GGA-PBEsol gives the tetragonal CdSr4Tl3 (1 0 1) surface (I4/mmm) a surface energy σ of 0.64 J m⁻².
r²SCAN+rVV10 gives monoclinic tricalcium tungstate (P21/c) a formation energy from the elements of -3.12 eV atom⁻¹. Experimentally, Ca3WO6 (P21/c) has a formation enthalpy of -2930.5 kJ/mol (298 K).
r²SCAN+rVV10 predicts that the (112) surface of RbTl2Sn2 (I4/mmm) has a surface energy σ of 0.50 J m⁻².
G₀W₀@r²SCAN, with spin-orbit coupling where it matters, at 300 K gives cubic lead hafnate (Pm-3m) a G0W0 hole density-of-states effective mass of 2.89 mₑ.
rVV10 predicts that rhombohedral Sb8Se3 (R-3m) has a formation energy from the elements of -0.11 eV atom⁻¹.
r²SCAN predicts that D011 nickel trialuminide has a formation energy from the elements of -0.41 eV atom⁻¹. Measurements on it find a formation enthalpy of -150.6 kJ/mol, or -0.3902 eV/atom (orthorhombic, 298 K).
rev-vdW-DF2 predicts that tetragonal Al4C2SSe (I-4) has a net magnetization of 0.00 Bohr magnetons per atom.
r²SCAN+rVV10 predicts that tetragonal Ga4Sb2SeSi (I-42m) has a κ_ph,a (300 K, r2SCAN BTE) of 10.37 W m-1 K-1, a lattice thermal conductivity along the b axis at room temperature (BTE, r2SCAN) of 10.37 W m-1 K-1, a lattice contribution to the c-axis thermal conductivity at room temperature from Boltzmann transport theory at the r2SCAN level of 8.88 W m-1 K-1, a phonon MFP at 50% of cumulative κ_L at room temperature from the Boltzmann transport equation with r2SCAN of 98.2 nm, a mean κ_lat at room temperature with no phonon–isotope scattering (r2SCAN phonon BTE) of 10.04 W m-1 K-1 and a proportion of heat-carrying phonon scattering due to four-phonon interactions in an r2SCAN BTE calculation at room temperature of 11.9 %.
a thermal average over PBEsol's bands (fitted to HSE06's, with spin-orbit coupling) predicts that zinc-blende boron phosphide (F-43m) has a valence-band conductivity effective mass based on HSE06 bands of 0.440 mₑ.
r²SCAN predicts that hexagonal Co19P12Y5 (P-62m) has a shear modulus of 110 GPa and a Young's modulus of 277 GPa.
r²SCAN+rVV10 predicts that tetragonal Al2GeN4Zn (I-42m) has a calculated E_g of 3.37 eV.
isotropic Eliashberg theory in r²SCAN predicts that orthorhombic LiO3Sc2 (Immm) has an isotropic Eliashberg T_c of 1.0 K.